* Ba2Ir2Zn (Immm): PBEsol density of states N(E) averaged over approximately EF ± 0.2 eV 0.772 states/eV per atom, Voigt–Reuss–Hill shear modulus 23.21 GPa, Young's modulus E in the Hill approximation 62.94 GPa, direction-averaged Drude plasma frequency 3.558 eV, orientation-averaged ρλ product 18.85 10⁻¹⁶ Ω m², νH 0.356
* BiSnInAu3 (R3, No. 146): optB88-vdW density of states N(E) averaged over approximately EF ± 0.2 eV 0.412 states/eV per atom
* Au2RbPTe4 (I222, No. 23): HISS+SOC mean atomic volume 36.1 Å³ per atom
* Zr2Hf (P6/mmm, No. 191), under biaxial strain of -1% in the (0001) plane: TM density of states N(E) averaged over approximately EF ± 0.2 eV 0.722 states/eV per atom, mean carrier speed at the Fermi energy 3.845 10⁵ m/s, strain energy 3.670 meV atom⁻¹, avg. in-plane stress (+ = tension) -2.591 GPa
* AlRhF6 (R-3, No. 148): HSE06 heat of formation -2.74 eV per atom
* PuCs2Br6 (P-3m1, No. 164): PBEsol volumetric mass density 5.052 g cm⁻³, mean NN distance 2.966 Å, lattice parameter a 7.688 Å, c-axis length 6.353 Å, mean Br NN distance 2.726 Å
* ZnTe (F-43m), -1.5% biaxial strain in the (001) plane: mBEEF strain energy 1.377 meV atom⁻¹, avg. in-plane stress (+ = tension) -0.627 GPa
* MoTa5N6 (Imm2, No. 44): LAK mean atomic volume 11.6 Å³ per atom